Calculated properties

Calculations on Sc2Ta3C4 (C2/m) with r²SCAN yield a resistivity × MFP, worst axis of 28.8 ×10⁻¹⁶ Ω m².
Calculations on CoAuSb₂ (P3̄m1, trigonal) with r²SCAN yield a resistivity × MFP, worst axis of 20.0 ×10⁻¹⁶ Ω m² and a spin polarization of the current of 17 %.